{"formula": "orthorhombic B₄HoMo", "sg": "Pbam, #55", "case": "T/K = 600", "xc": "DFT (r2SCAN)", "κ_lat (a axis) [W/(m·K)]": 12, "κL,b [W/(m·K)]": 11, "c-axis phonon thermal conductivity kph [W/(m·K)]": 15}
{"formula": "monoclinic S₂SnSr", "sg": "P2₁/c, #14", "case": "T/K = 300", "xc": "r2SCAN+rVV10", "lattice thermal conductivity [W/(m·K)]": 2.4, "lattice thermal conductivity κl in the absence of isotopic disorder [W/(m·K)]": 2.4, "polycrystalline lattice thermal conductivity (100 nm grain size) [W/(m·K)]": 1.8, "phononic thermal diffusivity [mm²/s]": 1.6, "constant-volume volumetric heat capacity ρc_v [MJ/(m³ K)]": 1.50, "anharmonic phonon linewidth as a percentage of phonon frequency (weighted by heat capacity)": 1.9}
{"formula": "monoclinic O₄SnTi", "sg": "Cm, #8", "case": "T/K = 300", "xc": "DFT (r2SCAN)", "κ_lat (a axis) [W/(m·K)]": 8.3, "κL,b [W/(m·K)]": 10, "c-axis phonon thermal conductivity kph [W/(m·K)]": 7.3}
{"formula": "rhombohedral F₆MnSn", "sg": "R3̄, #148", "case": "T/K = 300", "xc": "r2SCAN+U", "κ_lat (a axis) [W/(m·K)]": 3.2, "κL,b [W/(m·K)]": 3.2, "c-axis phonon thermal conductivity kph [W/(m·K)]": 4.5}
{"formula": "triclinic MnO₇P₂", "sg": "P1̄, #2", "case": "T/K = 300", "xc": "r2SCAN+U", "κ_lat (a axis) [W/(m·K)]": 11, "κL,b [W/(m·K)]": 7.8, "c-axis phonon thermal conductivity kph [W/(m·K)]": 6.0}
{"formula": "AgCuCdSiTe4", "sg": "I-4", "case": "at 300 K", "xc": "r2SCAN+rVV10", "κ_lat (a axis) [W/(m·K)]": 2.0, "κL,b [W/(m·K)]": 2.0, "c-axis phonon thermal conductivity kph [W/(m·K)]": 1.7}
{"formula": "monoclinic LaMnOTe₂", "sg": "C2/m, #12", "case": "T/K = 300", "xc": "DFT (r2SCAN)", "remark": "metallic, and in good metals electrons carry most of the heat; the lattice part leaves out scattering by electrons, so may be too high", "lattice thermal conductivity [W/(m·K)]": 2.0, "lattice thermal conductivity κl in the absence of isotopic disorder [W/(m·K)]": 2.1, "polycrystalline lattice thermal conductivity (100 nm grain size) [W/(m·K)]": 1.7, "phononic thermal diffusivity [mm²/s]": 1.2, "constant-volume volumetric heat capacity ρc_v [MJ/(m³ K)]": 1.66, "anharmonic phonon linewidth as a percentage of phonon frequency (weighted by heat capacity)": 4.1}
{"formula": "monoclinic CrOTe₂Y", "sg": "C2/m, #12", "case": "T/K = 300", "xc": "DFT (r2SCAN)", "remark": "metallic, and in good metals electrons carry most of the heat; the lattice part leaves out scattering by electrons, so may be too high", "lattice thermal conductivity [W/(m·K)]": 3.3, "lattice thermal conductivity κl in the absence of isotopic disorder [W/(m·K)]": 3.4, "polycrystalline lattice thermal conductivity (100 nm grain size) [W/(m·K)]": 2.5, "phononic thermal diffusivity [mm²/s]": 1.9, "constant-volume volumetric heat capacity ρc_v [MJ/(m³ K)]": 1.76, "anharmonic phonon linewidth as a percentage of phonon frequency (weighted by heat capacity)": 1.7}
{"formula": "CaSc2Te4", "sg": "P2/m", "case": "at 300 K", "xc": "r2SCAN+rVV10", "lattice thermal conductivity [W/(m·K)]": 4.5, "lattice thermal conductivity κl in the absence of isotopic disorder [W/(m·K)]": 4.6, "polycrystalline lattice thermal conductivity (100 nm grain size) [W/(m·K)]": 3.2, "phononic thermal diffusivity [mm²/s]": 3.5, "constant-volume volumetric heat capacity ρc_v [MJ/(m³ K)]": 1.28, "anharmonic phonon linewidth as a percentage of phonon frequency (weighted by heat capacity)": 1.6}
{"formula": "tetragonal AgFSeSr", "sg": "P4/nmm, #129", "case": "T/K = 300", "xc": "DFT (r2SCAN)", "κ_lat (a axis) [W/(m·K)]": 1.5, "κL,b [W/(m·K)]": 1.5, "c-axis phonon thermal conductivity kph [W/(m·K)]": 0.55}
{"formula": "tetragonal Se₄SnZn₂", "sg": "I4̄2m, #121", "case": "T/K = 300", "xc": "r2SCAN+rVV10", "κ_lat (a axis) [W/(m·K)]": 4.9, "κL,b [W/(m·K)]": 4.9, "c-axis phonon thermal conductivity kph [W/(m·K)]": 7.2}
{"formula": "monoclinic AsNi₃O₈V", "sg": "C2/m, #12", "case": "T/K = 300", "xc": "r2SCAN+U", "lattice thermal conductivity [W/(m·K)]": 13, "lattice thermal conductivity κl in the absence of isotopic disorder [W/(m·K)]": 13, "polycrystalline lattice thermal conductivity (100 nm grain size) [W/(m·K)]": 6.9, "phononic thermal diffusivity [mm²/s]": 4.5, "constant-volume volumetric heat capacity ρc_v [MJ/(m³ K)]": 2.87, "anharmonic phonon linewidth as a percentage of phonon frequency (weighted by heat capacity)": 1.4}
{"formula": "Tb3CuSnS7", "sg": "P63", "case": "at 300 K", "xc": "DFT (r2SCAN)", "κ_lat (a axis) [W/(m·K)]": 1.0, "κL,b [W/(m·K)]": 1.0, "c-axis phonon thermal conductivity kph [W/(m·K)]": 1.3}
{"formula": "hexagonal BaIn₆O₁₂Sr₂", "sg": "P6̄, #174", "case": "T/K = 600", "xc": "DFT (r2SCAN)", "κ_lat (a axis) [W/(m·K)]": 2.0, "κL,b [W/(m·K)]": 2.0, "c-axis phonon thermal conductivity kph [W/(m·K)]": 3.9}
{"formula": "Ba2Ta15O32", "sg": "R-3", "case": "at 600 K", "xc": "DFT (r2SCAN)", "remark": "metallic, and in good metals electrons carry most of the heat; the lattice part leaves out scattering by electrons, so may be too high", "κ_lat (a axis) [W/(m·K)]": 1.5, "κL,b [W/(m·K)]": 1.5, "c-axis phonon thermal conductivity kph [W/(m·K)]": 1.2}
{"formula": "monoclinic Bi₃InMo₂O₁₂", "sg": "C2/c, #15", "case": "T/K = 300", "xc": "DFT (r2SCAN)", "κ_lat (a axis) [W/(m·K)]": 1.5, "κL,b [W/(m·K)]": 1.1, "c-axis phonon thermal conductivity kph [W/(m·K)]": 1.9}